Computed values

formula; symmetry; case; method; WF [eV]
CoNiBe₂(102); P4/mmm; spin polarisation off; DFT (r2SCAN); 4.4